First-principles data

## initially bare rutile TiO2(110), after adsorbing 3.5 HBr per nm², 1.15 nm² cell
r2SCAN+rVV10 results
remark: from a provisional projection; sensitive to the slab's thickness
baseline mean ICOHP per surviving O–Ti back bond, prior to modification, surface O that goes on to bond 1 added H: -6.06 eV
mean ICOHP of the intact O–Ti back bonds after modification, for surface O bonded to 1 added H: -3.74 eV

## H adsorbed on clean TiN(100), coverage 8.4 nm⁻², 0.71 nm² slab cell
r2SCAN+rVV10 results
remark: a rebuilt layer, which a real surface needn't reach; from a provisional projection
average ICOHP per intact N–Ti backbond prior to modification, for raised surface N coordinated to 3 added H: -3.41 eV
ICOHP_avg of retained N–Ti back bonds following the modification step (lifted surface N coordinated by 3 introduced H): -2.82 eV